Simulation summary

CaPbZrTiO<sub>6</sub> in Pm, no. 6; MACE-MPA-0 (machine-learned potential) (remark: doubtful: it relaxed to a cell whose proportions differ from the given one's by over 8%); G<sub>H</sub>: 29.77 GPa; Hill Young's modulus E<sub>H</sub>: 78.75 GPa; maximum zone-centre phonon frequency ω<sub>max</sub> of the modelled cell: 756.0 1/cm
rock-salt indium mononitride in Fm-3m, no. 225; LDA; G<sub>H</sub>: 108.5 GPa; Hill Young's modulus E<sub>H</sub>: 271.8 GPa; elastic constant C<sub>11</sub>: 301.7 GPa; elastic constant C<sub>12</sub>: 123.7 GPa; elastic constant C<sub>44</sub>: 123.9 GPa; ν (Hill average): 0.253
AlInGa2S6 in R3; PET-OMAD-S (machine-learned potential); G<sub>H</sub>: 32.02 GPa; Hill Young's modulus E<sub>H</sub>: 85.71 GPa; maximum zone-centre phonon frequency ω<sub>max</sub> of the modelled cell: 375.5 1/cm; enthalpy of mixing ΔH<sub>mix</sub> from the R3c end members InGaS<sub>3</sub> and AlGaS<sub>3</sub>: 2.155 meV/atom; ν (Hill average): 0.338; longitudinal wave velocity of the polycrystalline aggregate: 5.587 km/s
Hf<sub>4</sub>Zr<sub>2</sub>C<sub>3</sub>N<sub>3</sub> in C2/m, no. 12; MACE-MPA-0 (machine-learned potential); G<sub>H</sub>: 138.0 GPa; Hill Young's modulus E<sub>H</sub>: 351.3 GPa; maximum zone-centre phonon frequency ω<sub>max</sub> of the modelled cell: 640.4 1/cm; enthalpy of mixing ΔH<sub>mix</sub> from the C2/m end members Zr<sub>2</sub>CN and Hf<sub>2</sub>CN: -2.976 meV/atom